Computed values

wolframite-type NiMoO₄, at 5 GPa
functional: mTASK
total magnetic moment per atom: 0.3 μB per atom